First-principles data

Within LAK + Landauer transport, a junction of two fcc Ir(111) electrodes with 3.5 S atoms per nm² between them (written from bottom to top, close-packed rows parallel, upper lead a twin of the lower) (remark: the same calculation in r2SCAN missed its lab check on sharp joins of pure metals; an idealized interface) is found to have a resistance-area product of 0.514 fΩ m², a 1 − T̄ (T̄ = mean electron transmission probability) of 48.9 % and a Landauer conductance per unit cross-sectional area of 0.9507 ×10¹⁵ S/m².
the Σ11 (441)/(-2-25)[1-10] asymmetric tilt grain boundary in fcc Rh was studied in r2SCAN + Landauer transport (remark: this method missed its lab check; a lower structure may exist; may depend on the cell's size), where its resistance-area product equals 0.346 fΩ m², its mean reflection coefficient for electrons arriving from the (441) grain equals 44.0 %, its mean reflection coefficient for electrons arriving from the (-2-25) grain equals 45.0 % and its Landauer conductance per unit cross-sectional area equals 1.288 ×10¹⁵ S/m².
the Σ17 (530)[001] symmetric tilt grain boundary in CsCl-type IrAl was studied in LAK + Landauer transport (remark: the same calculation in r2SCAN missed its lab check on pure metals' clean boundaries), where its resistance-area product equals 11.8 fΩ m², its 1 − T̄ (T̄ = mean electron transmission probability) equals 77.0 % and its Landauer conductance per unit cross-sectional area equals 0.06498 ×10¹⁵ S/m².
Within PBEsol + Landauer transport, the Σ3(441)/(225)[1-10] asymmetric tilt GB in bcc Mo (remark: the same calculation in r2SCAN missed its lab check) is found to have a resistance-area product of 0.857 fΩ m², a mean reflection coefficient for electrons arriving from the (441) grain of 50.7 %, a mean reflection coefficient for electrons arriving from the (225) grain of 52.1 % and a Landauer conductance per unit cross-sectional area of 0.5994 ×10¹⁵ S/m².
Within r2SCAN + Landauer transport, the Σ25 (534)[11-2] symmetric tilt grain boundary in bcc Ta (remark: this method missed its lab check; may not be converged) is found to have a resistance-area product of 0.597 fΩ m², a 1 − T̄ (T̄ = mean electron transmission probability) of 50.6 % and a Landauer conductance per unit cross-sectional area of 0.8480 ×10¹⁵ S/m².
the hcp Ru(0001) / Os2Al3-type Ru2Al3(110) junction (listed from the bottom up, matched at 15:3 surface cells, strained by up to 1.8%, each crystal's close-packed rows turned from the last one's by 25°) was studied in PBEsol + Landauer transport (remark: the same calculation in r2SCAN missed its lab check on sharp joins of pure metals; an idealized interface), where its resistance-area product equals 1.85 fΩ m², its average probability that an electron coming from the lower Ru is reflected equals 81.0 %, its mean R for electrons entering the interface from the upper Ru2Al3 equals 38.3 % and its Landauer conductance per unit cross-sectional area equals 0.3218 ×10¹⁵ S/m².
the Rh/TaN/Rh trilayer of fcc Rh(111) and Ta-terminated rock-salt TaN(111), 11 atomic planes thick (stacking sequence from the bottom, 4:3:4 surface-cell match, coherency strain at most 0.1%, relative azimuthal rotation of close-packed rows between neighbours 30° then 30°, twin relationship between the leads) was studied in LAK + Landauer transport (remark: the same calculation in r2SCAN missed its lab check on sharp joins of pure metals; an idealized interface; a lower structure may exist), where its resistance-area product equals 1.85 fΩ m², its 1 − T̄ (T̄ = mean electron transmission probability) equals 80.5 % and its Landauer conductance per unit cross-sectional area equals 0.4343 ×10¹⁵ S/m².
Within r2SCAN + Landauer transport, the Σ51 (1 1 10)[1-10] symmetric tilt grain boundary in bcc W (remark: this method missed its lab check) is found to have a resistance-area product of 0.958 fΩ m², a 1 − T̄ (T̄ = mean electron transmission probability) of 45.8 % and a Landauer conductance per unit cross-sectional area of 0.4781 ×10¹⁵ S/m².
Within LAK + Landauer transport, the hcp Ru(0001) / L12 Al3Li(111) junction (listed from the bottom up, matched at 4:1 surface cells, strained by up to 2.3%, close-packed rows parallel) (remark: the same calculation in r2SCAN missed its lab check on sharp joins of pure metals; an idealized interface) is found to have a resistance-area product of 1.47 fΩ m², an average probability that an electron coming from the lower Ru is reflected of 74.1 %, a mean R for electrons entering the interface from the upper Al3Li of 53.1 % and a Landauer conductance per unit cross-sectional area of 0.4328 ×10¹⁵ S/m².
the sigma-17 [1-10] symmetric tilt boundary on (334) in face-centred cubic Al was studied in r2SCAN + Landauer transport (remark: this method missed its lab check), where its resistance-area product equals 0.329 fΩ m², its 1 − T̄ (T̄ = mean electron transmission probability) equals 31.5 % and its Landauer conductance per unit cross-sectional area equals 0.9582 ×10¹⁵ S/m².
the Σ83 (119)[1-10] symmetric tilt grain boundary in fcc Cu was studied in PBEsol + Landauer transport (remark: the same calculation in r2SCAN missed its lab check; may depend on the cell's size), where its resistance-area product equals 0.110 fΩ m², its 1 − T̄ (T̄ = mean electron transmission probability) equals 11.0 % and its Landauer conductance per unit cross-sectional area equals 1.000 ×10¹⁵ S/m².
Within PBEsol + Landauer transport, the Σ33 (225)[1-10] symmetric tilt grain boundary in CsCl-type NiAl (remark: the same calculation in r2SCAN missed its lab check on pure metals' clean boundaries; a lower structure may exist; may depend on the cell's size) is found to have a resistance-area product of 0.431 fΩ m², a 1 − T̄ (T̄ = mean electron transmission probability) of 30.8 % and a Landauer conductance per unit cross-sectional area of 0.7153 ×10¹⁵ S/m².
Within PBEsol + Landauer transport, the (103) symmetric tilt boundary with tilt axis [010] in C11b MoSi2 (remark: the same calculation in r2SCAN missed its lab check on pure metals' clean boundaries; sensitive to the cell, as the crystal has few channels) is found to have a resistance-area product of 7.22 fΩ m², a 1 − T̄ (T̄ = mean electron transmission probability) of 52.9 % and a Landauer conductance per unit cross-sectional area of 0.07325 ×10¹⁵ S/m².
the asymmetric 41.0° grain boundary (1 -11 7)/(3 -3 1) (Σ57) in L12 Al3Sc was studied in r2SCAN + Landauer transport (remark: this method missed its lab check on pure metals' clean boundaries), where its resistance-area product equals 2.02 fΩ m², its mean reflection coefficient for electrons arriving from the (1 -11 7) grain equals 53.5 %, its mean reflection coefficient for electrons arriving from the (3 -3 1) grain equals 52.9 % and its Landauer conductance per unit cross-sectional area equals 0.2640 ×10¹⁵ S/m².
the L12 Al3Sc(111) / about 5 Å of melt-quenched TaN / L12 Al3Sc(111) junction (lowest-energy sample out of 3 small ones, listed bottom-up, close-packed directions aligned, the two leads aligned) was studied in PBEsol + Landauer transport (remark: the same calculation in r2SCAN missed its lab check on sharp joins of pure metals; a learned potential made the glass; the film has reacted with the leads), where its resistance-area product equals 3.51 fΩ m², its 1 − T̄ (T̄ = mean electron transmission probability) equals 65.5 % and its Landauer conductance per unit cross-sectional area equals 0.1867 ×10¹⁵ S/m².
the L12 Al3Sc(111) / 7 atomic planes of Ti-terminated rock-salt TiN(111) / L12 Al3Sc(111) junction (bottom → top, 1:4:1 in-plane cells, strain ε_max = 2.3%, 0° between close-packed rows, aligned leads) was studied in r2SCAN + Landauer transport (remark: this method missed its lab check on sharp joins of pure metals; an idealized interface), where its resistance-area product equals 10.1 fΩ m², its 1 − T̄ (T̄ = mean electron transmission probability) equals 84.5 % and its Landauer conductance per unit cross-sectional area equals 0.08347 ×10¹⁵ S/m².
Within PBEsol + Landauer transport, the CsCl-type RhAl(110) / 4 atomic planes of bcc Ta(110) / CsCl-type RhAl(110) junction (written from the bottom layer up, lattice-matched with 4:6:4 surface cells, strains up to 2.7%, close-packed rows misoriented by 16° at the lower interface and 16° at the upper) (remark: the same calculation in r2SCAN missed its lab check on sharp joins of pure metals; an idealized interface) is found to have a resistance-area product of 6.58 fΩ m², a 1 − T̄ (T̄ = mean electron transmission probability) of 74.4 % and a Landauer conductance per unit cross-sectional area of 0.1131 ×10¹⁵ S/m².
Within LAK + Landauer transport, the Σ11 (332)[1-10] symmetric tilt grain boundary in bcc Nb (remark: the same calculation in r2SCAN missed its lab check) is found to have a resistance-area product of 0.527 fΩ m², a 1 − T̄ (T̄ = mean electron transmission probability) of 49.3 % and a Landauer conductance per unit cross-sectional area of 0.9354 ×10¹⁵ S/m².
the Σ13 (31-40)[0001] symmetric tilt grain boundary in hcp Ru was studied in r2SCAN + Landauer transport (remark: this method missed its lab check), where its resistance-area product equals 0.691 fΩ m², its 1 − T̄ (T̄ = mean electron transmission probability) equals 50.2 % and its Landauer conductance per unit cross-sectional area equals 0.7257 ×10¹⁵ S/m².
the Σ21 (541)[-111] symmetric tilt grain boundary in fcc Au was studied in PBEsol + spin-orbit coupling + Landauer transport (remark: the same calculation in r2SCAN missed its lab check; may depend on the cell's size), where its resistance-area product equals 0.151 fΩ m², its 1 − T̄ (T̄ = mean electron transmission probability) equals 11.9 % and its Landauer conductance per unit cross-sectional area equals 0.7837 ×10¹⁵ S/m².
Within r2SCAN + Landauer transport, the Σ11 (113)[1-10] symmetric tilt grain boundary in fluorite NiSi2 (remark: this method missed its lab check on pure metals' clean boundaries) is found to have a resistance-area product of 3.02 fΩ m², a 1 − T̄ (T̄ = mean electron transmission probability) of 62.0 % and a Landauer conductance per unit cross-sectional area of 0.2053 ×10¹⁵ S/m².
Within r2SCAN + Landauer transport, Al substituting for Cu at the asymmetric 37° grain boundary (-4 -3 5)/(-1 0 1) in θ-CuAl2 (lowest arrangement found, 1.73 antisite atoms per nm²) (remark: this method missed its lab check on pure metals' clean boundaries) is found to have a resistance-area product of 0.588 fΩ m², a mean reflection coefficient for electrons arriving from the (-4 -3 5) grain of 36.4 %, a mean reflection coefficient for electrons arriving from the (-1 0 1) grain of 36.7 % and a Landauer conductance per unit cross-sectional area of 0.6215 ×10¹⁵ S/m².